Within OFR2, Co<sub>2</sub>MoNiSi<sub>5</sub> (Cm) is found to have a density of states within about 0.2 eV of the Fermi energy of 0.116 states/eV per atom.
Within DFT-PBEsol, Ge<sub>3</sub>Si<sub>2</sub>Y<sub>2</sub> (C2/m) is found to have a density of states within about 0.2 eV of the Fermi energy of 0.332 states/eV per atom, a polycrystalline shear modulus in the Voigt-Reuss-Hill approximation of 35.85 GPa, an E<sub>Hill</sub> of 93.87 GPa, a Hill-averaged Poisson ratio of 0.309, a longitudinal acoustic velocity (polycrystalline average) of 4.830 km/s and an aggregate shear-wave velocity V<sub>S</sub> of 2.538 km/s.
Within DFT-r2SCAN, Mn<sub>2</sub>NiPdPt<sub>2</sub>Ru<sub>2</sub> (C2/m) (lattice fixed to that of Fe<sub>2</sub>Pt<sub>2</sub>PdMn<sub>2</sub>Ni) is found to have a density of states within about 0.2 eV of the Fermi energy of 1.069 states/eV per atom, a degree of spin polarisation around E<sub>F</sub> of 7.94 %, a polycrystalline shear modulus in the Voigt-Reuss-Hill approximation of 68.94 GPa, an E<sub>Hill</sub> of 185.5 GPa, a maximum spin magnetic moment on a single atom of 3.853 μB and a Hill-averaged Poisson ratio of 0.345.
Au<sub>2</sub>Li<sub>7</sub> (P-31m) was studied in DFT-r2SCAN, where its density of states within about 0.2 eV of the Fermi energy equals 0.314 states/eV per atom.
Within WC, rutile-type O<sub>2</sub>Ru (+0.5% (110) biaxial strain) is found to have a density of states within about 0.2 eV of the Fermi energy of 0.590 states/eV per atom.
Within DFT (LDA), ZnGeH6 (R-3) is found to have a density of states within about 0.2 eV of the Fermi energy of 0.120 states/eV per atom.
CuSr (I4/mmm) was studied in vdW-DF-cx, where its density of states within about 0.2 eV of the Fermi energy equals 0.419 states/eV per atom and its total energy with respect to the P63/mmc structure equals 164.4 meV/atom.
Within DFT-PBEsol, Ca<sub>3</sub>Mg (Cmcm) (-0.75% [001] uniaxial strain) is found to have a density of states within about 0.2 eV of the Fermi energy of 1.291 states/eV per atom.
C<sub>4</sub>MoNb<sub>2</sub>Ta (Cm) was studied in DFT-PBEsol, where its density of states within about 0.2 eV of the Fermi energy equals 0.317 states/eV per atom, its polycrystalline shear modulus in the Voigt-Reuss-Hill approximation equals 212.1 GPa, its E<sub>Hill</sub> equals 523.6 GPa, its Hill-averaged Poisson ratio equals 0.234, its longitudinal acoustic velocity (polycrystalline average) equals 7.888 km/s and its aggregate shear-wave velocity V<sub>S</sub> equals 4.646 km/s.
Within DFT-r2SCAN, BaPd<sub>2</sub>Sb<sub>2</sub>Zr (P-3m1) (-3% (0001) biaxial strain) is found to have a density of states within about 0.2 eV of the Fermi energy of 0.467 states/eV per atom, an energy relative to the unstrained structure of 26.49 meV/atom and an average in-plane stress (tensile positive) of -5.702 GPa.
FeMnNi<sub>2</sub> (Pmmm) (+1.5% [001] uniaxial strain) was studied in DFT-PBEsol (remark: not the ground state), where its density of states within about 0.2 eV of the Fermi energy equals 1.252 states/eV per atom, its avg. Fermi velocity v<sub>F</sub> equals 2.270 10⁵ m/s, its degree of spin polarisation around E<sub>F</sub> equals 38.01 %, its maximum spin magnetic moment on a single atom equals 2.322 μB and its energy relative to the unstrained structure equals 2.548 meV/atom.
C<sub>3</sub>Hf<sub>2</sub>OZr<sub>2</sub> (R-3m) (at a pressure of 15 GPa) was studied in SOGGA11, where its density of states within about 0.2 eV of the Fermi energy equals 0.274 states/eV per atom.